Calculations on the barium rhodium arsenide BaRhAs₂ (R3̄m, #166) with DFT-HSE06 yield a formation energy of -0.91 eV/atom. With N12, we obtain for Mg₄OTe₃ (R3m, #160) (remark: doubtful: it includes the strain energy of another functional's geometry) a formation energy of -0.80 eV/atom. Calculations on Ga₇P₂Bi₂Sb₃ (R3m, #160) with SevenNet-l3i5 (machine-learned potential) yield a formation energy of -0.11 eV/atom. Calculations on PdTl₂ClBr₃ (Amm2, #38) with DFT-r2SCAN yield a formation energy of -0.90 eV/atom.